At the r2SCAN+rVV10 level, the (112) surface of RbSH (space group I4/m) shows a γ_surf of 0.28 J m⁻². At the r²SCAN level, a (010)-oriented surface of Mg8FeIn7F40 (magnesium iron indium fluoride) (space group C2, No. 5) shows a γ_surf of 0.50 J m⁻². According to r²SCAN, a (101)-oriented surface of intermetallic Fe3Ni4Ga (space group I4/mmm, No. 139) has a γ_surf of 1.95 J m⁻². At the r²SCAN level, a (101)-oriented surface of Ca1 Ni2 O5 (space group Pmmn, No. 59) shows a γ_surf of 0.62 J m⁻². At the r2SCAN+rVV10 level, the (101) surface of LaCu (space group Pnma) shows a γ_surf of 1.07 J m⁻². According to r²SCAN, a (102)-oriented surface of intermetallic FeCo2 (space group I4/mmm, No. 139) has a γ_surf of 2.79 J m⁻². According to r²SCAN, a (301)-oriented surface of TbMnO3 (terbium manganese oxide) (space group Pnma, No. 62) (remark: may be polar) has a γ_surf of 1.34 J m⁻². According to r²SCAN, the (11-22) surface of Lu5Pt3 (space group P63/mcm) has a γ_surf of 1.12 J m⁻². According to r²SCAN, the (0001) surface of Ni7B3 (space group P63mc) (no spin) has a γ_surf of 2.48 J m⁻². At the r²SCAN level, a (21-30)-oriented surface of intermetallic SrPd2Pt3 (space group P6/mmm, No. 191) shows a γ_surf of 1.60 J m⁻². According to r²SCAN, the (103) surface of SrPd2Zn2 (space group I4/mmm) has a γ_surf of 0.94 J m⁻². According to r2SCAN+rVV10, a (100)-oriented surface of CsAuSnS3 (cesium gold tin sulfide) (space group C2/m, No. 12) has a γ_surf of 0.19 J m⁻². According to r²SCAN, a (110)-oriented surface of Hf2ZrSi2 (hafnium zirconium silicide) (space group P4/mbm, No. 127) has a γ_surf of 2.34 J m⁻². According to r²SCAN, a (001)-oriented surface of B2 La3 N3 Ni2 (space group I4/mmm, No. 139) (spin-restricted) has a γ_surf of 0.94 J m⁻². According to r2SCAN+rVV10, a (201)-oriented surface of alpha-La2S3 has a γ_surf of 0.77 J m⁻². According to r²SCAN, a (114)-oriented surface of O4 Se1 Sr1 (space group I4_1/a, No. 88) has a γ_surf of 0.61 J m⁻². At the r²SCAN level, a (10-14)-oriented surface of 6H hexagonal perovskite Ba3SrTa2O9 (remark: may be polar) shows a γ_surf of 1.21 J m⁻². According to r²SCAN, a (110)-oriented surface of Pd6B (palladium boride) (space group C2/c, No. 15) has a γ_surf of 1.68 J m⁻². At the r²SCAN level, the (001) surface of K3Ca2TaO6 (space group C2/m) shows a γ_surf of 0.79 J m⁻². At the r²SCAN level, the (11-22) surface of Pd4PbSb3 (space group P-6m2) (remark: perhaps lowered by a distortion) shows a γ_surf of 0.85 J m⁻². At the r²SCAN level, a (1-13)-oriented surface of ordered Ag2Ge0.875Si0.125O3 (space group P1, No. 1) shows a γ_surf of 0.63 J m⁻². At the PBEsol level, the (011) surface of Th5AsSe4 (space group Immm) shows a γ_surf of 1.06 J m⁻². At the r2SCAN+D4 level, a (010)-oriented surface of Si1 Te1 (space group Cmc2_1, No. 36) shows a γ_surf of 0.13 J m⁻². At the r²SCAN level, a (110)-oriented surface of ordered Ba0.5Sr0.5Hf0.0625Ti0.9375O3 (space group Imm2, No. 44) shows a γ_surf of 1.15 J m⁻².